{"compound": "cubic Nb4C3N", "space_group": "No. 221", "method": "PBE", "remark": "doubtful", "energy of mixing from NbC and NbN in the Fm-3m structure [meV/atom]": -17.15}
{"compound": "tetragonal Nb2CN", "space_group": "No. 123", "method": "WC", "remark": "doubtful: it includes the strain energy of another functional's geometry", "energy of mixing from NbC and NbN in the Fm-3m structure [meV/atom]": -6.868}
{"compound": "Nb4CN3", "space_group": "Pm-3m", "method": "PBEsol", "remark": "doubtful: the cell and its end members may not have kept one structure", "energy of mixing from NbC and NbN in the Fm-3m structure [meV/atom]": -0.990}